Computed values

According to r2SCAN on r2SCAN+rVV10 geometries, an unsupported (010) nanosheet comprising 6 cationic layers of antipolar Pbca-Hf$_{0.5}$Zr$_{0.5}$O$_2$ (hkl for a 10.0 × 5.2 × 5.1 Å cell, Hf/Zr planes alternating, 2 × (O → NH) per face per 51 Å²) (remark: not checked against measurements; sensitive to the arrangement of H) has a magnitude of the difference between its faces' vacuum levels of 0.16 eV.

At the PBEsol on r2SCAN+rVV10 geometries level, a freestanding (110)-oriented film of GeO$_2$ in the α-PbO$_2$ structure (Pbcn, 4 cation layers thick) (hkl in the 4.3 × 5.3 × 4.8 Å cell setting, 2 H$_2$O/33 Å² adsorbed on each face) (remark: not checked against measurements; sensitive to the arrangement of H) shows a magnitude of the difference between its faces' vacuum levels of 0.00 eV.